Calculated properties

Q: What does HSE06 on r2SCAN geometries give for a Ga atom (bonded to 4 O at 1.78 to 1.90 Å) in low-density amorphous structure of InGaZnO4 at 5.53 grams per cubic centimetre (undefected host, quenched structure no. 7) (remark: such values missed their lab check; a learned potential made the glass)?
A: The ⁷¹Ga NMR quadrupolar coupling parameter C_Q is -16.0 MHz.

Q: What does r2SCAN+rVV10 on rescaled rev-vdW-DF2 geometries give for Ag-doped stepped Mo(321) (one dopant atom on the Mo site 2.3 Å below the surface) (remark: the same calculation in rev-vdW-DF2 missed its lab check on pure metals)?
A: The energy to replace one molybdenum atom with silver using the elemental solids as reservoirs is 2.31 eV and the segregation energy E_seg with respect to the same type of site at a depth of 4.0 Å (negative if this site is favoured) is 0.32 eV.

Task: estimate the optB88-vdW//rev-vdW-DF2 result for the reaction CHNH* → HCN* + H* on Si-terminated NiSi2(111) (remark: not checked against measurements).
Answer: energy of reaction with all species adsorbed separately 0.28 eV

Q: What does ωB97M-V//ωB97X-D3(BJ) give for the gas-phase dissociation CuH(hfac)⁺ (rearranged) → CuH + hfac⁺ (rearranged) (hfac: hexafluoroacetylacetonato) (remark: not checked against measurements)?
A: The energy of dissociation at 0 K is 5.55 eV.

Task: estimate the RPBE result for the Σ17 (223)[1-10] symmetric tilt grain boundary in CsCl-type RuAl (remark: not checked against measurements).
Answer: separation work 3.58 J m⁻²

Task: estimate the HSE06 result for a defect complex of an O vacancy and 2 N substituted for 2 adjoining O in the vicinity of the a-SiO2–a-InGaZnO4 interface (structural model 2) (0.5 Å into the a-InGaZnO4 from interface 2) (remark: one site in one model).
Answer: net spin magnetic moment in charge state 0 0.00 Bohr magnetons

Task: estimate the r2SCAN+rVV10 result for ZrCp(NMe2)3 adsorbed on amorphous SiO2 with 4.1 Si-CH3 per nm² (coverage 0.69 per nm², intact) (remark: one small patch, and a learned potential made the glass).
Answer: d_min(Zr_ads···H_surf), nonbonded 3.30 Å, maximum change in Zr–C bond length upon adsorption 0.042 Å and maximum change in Zr–N bond length upon adsorption -0.011 Å

Q: What does r2SCAN+rVV10 give for the reaction HCOOH → O2CH* + H* (by O-H scission) on bare Cu(111) slab (lateral cell area: 0.88 nm²)?
A: The dTS(O–H) of the bond cleaved in the reaction is 1.49 Å, the lower bound on the magnitude of the imaginary vibrational frequency at the transition state is 1029 cm^-1 and the ZPE(TS) − ZPE(separated reactants) is -0.20 eV.

Task: estimate the GGA-PBEsol result for the band of the bend of OH bonded to two Al (the 3rd highest in wavenumber of 3 such; 2 modes per cell) at the reacting site before the step O-H* + O-HfCl3* → (O)2HfCl2* + HCl (earlier: HfCl4 binds at O-H and loses Cl as HCl) on hydroxyl-terminated α-Al2O3(0001) (15.3 μ-OH/nm²) (lateral cell size 1.4 nm²) (remark: not checked against measurements; less sure, as it couples to atoms that were held).
Answer: absolute IR intensity A per cell (E-field perpendicular to the surface) 1.9 km/mol

Q: What does ωB97X-D3(BJ) give for the transition state (WF6 + SiH3NHSiH3 → W(N(SiH3)2)F5 + HF, gas phase) (singlet path; second reactant: a molecular model of an imide bridge; surface modeled: silicon nitride)?
A: The imaginary frequency ν‡ (absolute value) is 247 cm^-1 and the net Hirshfeld charge on the first reactant moiety is -0.03 e.

Q: What does HSE06-D3(BJ)//r2SCAN+rVV10 give for the ligand transfer F* + SiCl4 → Cl* + SiFCl3, which hands Cl to a top Hf atom (originally bonded to 5 F and 1 O) on am-HfO2 with 6.7 F per nm² of surface (lateral cell area of 1.19 nm²) (remark: r2SCAN+rVV10 missed its lab check on barriers; one patch of a glass that a learned potential made; the surface is metastable, as it has a lower form)?
A: The activation energy from the adsorbed state is 0.86 eV, the ΔETS (relative to the separated reactants) is 0.12 eV, the activation energy of the reverse reaction, measured from the adsorbed products is 0.78 eV and the overall activation energy with desorption included, taken as the largest climb from any state to a later one is 0.86 eV.

Task: estimate the HSE06 (relaxed in HSE06) result for interstitial H in amorphous In-Ga-Zn oxide (In:Ga:Zn = 1:1:2) (162-atom sample no. 5) (remark: a learned potential made the glass; not checked against measurements; the RPA puts such levels lower in energy).
Answer: charge transition level ε(+1/-1) below the CBM using the lowest-energy site of each charge state (-1 state restricted to the hydride) -0.88 eV and thermodynamic (+1/-1) level measured downwards from the conduction band minimum, with the site optimized separately for each charge state -0.72 eV

Task: estimate the r2SCAN with semicore states result for an In atom (bonded to 5 O at 2.09 to 2.27 Å) (the higher in coupling of 2 such) in amorphous In-Ga-Zn oxide (In:Ga:Zn = 2:2:1) (defect-free, quenched sample 7) (remark: such values missed their lab check, which had only other elements; a learned potential made the glass).
Answer: ¹¹⁵In quadrupole coupling C_Q (eQV_zz/h) 369 MHz

Task: estimate the harmonic transition-state theory on optB88-vdW//rev-vdW-DF2 result for the surface reaction CH3OH_ads → CH3O_ads + H_ads on CoSi2(110), Co/Si termination (remark: the same calculation in rev-vdW-DF2 missed its lab check on barriers).
Answer: log10 of the rate constant of the forward reaction in s⁻¹ at 200 °C 9.4, log10 of the rate constant of the forward reaction in s⁻¹ at 300 °C 10.0, log10 of the rate constant of the forward reaction in s⁻¹ at 400 °C 10.4, log10 of the reverse rate coefficient in s⁻¹ per surface site at 300 °C, for unit coverages of the reacting species 1.1 and log10 of the fraction of gas-phase collisions with the surface that lead to reaction at 300 °C -0.5

Task: estimate the r2SCAN+rVV10 result for an O vacancy near the interface of amorphous HfO2 on amorphous SiO2 (5.4 Å into the amorphous SiO2 from interface 1, total charge 0, reaction: Si-Si + H2 → Si-H + H-Si) (remark: one path at one site in one model; not checked against measurements).
Answer: ETS − EIS 3.27 eV

Q: What does RPBE//rev-vdW-DF2 give for the reaction AlCl* → Al* + Cl* on Al/Ni-terminated NiAl(110) precovered with 10.7 O per nm² (0.94 nm² cell) (remark: the surface itself rearranges; only an estimate, as no saddle converged; the top lies below the separated reactants or products)?
A: The reaction barrier measured from the adsorbed reactant is 1.16 eV and the reverse activation barrier from the separately adsorbed products is -0.56 eV.